Compound	Symmetry	System	Method	Result
CrTi23O48	P1	-	r2SCAN+U	decomposition energy (negative if stable) 15 meV/atom
Mg5Pt11Ge2	P4/mmm	-	r2SCAN	shear modulus μ 69 GPa; modulus of elasticity 183 GPa
Zn15PdSn8O32	C2/m	-	r2SCANh	atomic volume 11.6 A^3/atom
HfTi14Sn4TcO40	P-1	-	r2SCAN	bulk modulus B_0 194 GPa
hexagonal Ge2Sb2Te5	P-3m1	(0001) surface	r2SCAN+D4	surface energy γ 0.12 J/m²
Ag12Cd5HfSn5TcTe12Se12	C2	-	r2SCAN+rVV10	shear modulus μ 11 GPa; modulus of elasticity 30 GPa
Fe7N2	C2221	-	r2SCAN	E_form -0.01 eV atom⁻¹
KZr10O2N9	P-3m1	-	r2SCAN	magnetic moment per atom 0.00 Bohr magnetons per atom